Simulation summary

crystal	space group	theory	plasma frequency [eV]	rms Fermi velocity ⟨v_F²⟩^(1/2) [×10⁵ m/s]	resistivity–mean free path product (ρλ) [×10⁻¹⁶ Ω m²]	min. plasma freq. [eV]	Drude plasma energy (maximum over directions) [eV]	ρ0λ along the best axis [×10⁻¹⁶ Ω m²]
Zr2CuAl8	P4/mmm	r²SCAN	4.41	5.84	15.7	4.18	4.53	15.0
Sr3CaAs2N	Immm, No. 71	r2SCAN+rVV10	2.16	3.54	39.9	1.10	2.88	24.6